crystal	theory	remark	EBS − ET (broken-symmetry singlet vs triplet) [kJ/mol]
gaseous CrO2	PBE0-D3(BJ)	-	36.2
gaseous CoCp(CO)(OH2)	ωB97M(2)//PBE0-D3(BJ)	a ground state's spin is unsure	-29.1
gaseous Ni(EtCp)2	PBE0-D3(BJ)	-	38.6
gaseous WBr4	ωB97M-V//PBE0-D3(BJ)	-	29.6